DFT results

When a two-dimensional crystal of HgVO3 (#2) (1 monolayer) is calculated with r2SCAN+rVV10, the ionization energy is 8.0 eV. We ran PET-OMAD-S+D3(BJ) (machine-learned potential) on a N atom occupying a P lattice site in In3Al3PAs5 (#1) (site fraction 1/4) and found that its substitution energy is 0.2 eV. When the Ca3Mg2Ga4 (010) surface (#12) (9.0 Å thick film) is calculated with PBEsol, the surface energy is 0.8 J/m2. When a neutral As vacancy (next to 2 B) in In2B2PAs3 (Cm) (32-atom cell, from the pure elements) is calculated with vdW-DF-cx (remark: doubtful: it includes the strain energy of another functional's geometry), the formation energy is 0.8 eV. When KTlInF7 (Amm2) is calculated with PBE0, the calculated band gap is 5.4 eV. We ran PBEsol on the Ta3WMo (010) surface (#12) (6.8 Å thick film) and found that its work function is 4.8 eV. We ran PBEsol on MnNiN2 (I-42d) and found that its density of states within about 0.2 eV of the Fermi level is 0.705 states/eV per atom. When an As atom occupying a S lattice site in a sheet of TaS2 (12.5% As-doped) is calculated with MS2 (remark: doubtful: the cells may differ in a second way, such as a distortion that only some of them made, so their differences needn't come from the stated change), the work function is 6.0 eV.